DFT results

We ran optB88-vdW//rev-vdW-DF2 on the elementary step Al(CH₃)Br* → AlBr* + CH₃* on Al₃Sc(111) with mixed Al/Sc termination (remark: this method puts whole depositions too far uphill) and found that its ΔE_rxn (species adsorbed separately) is 0.41 eV.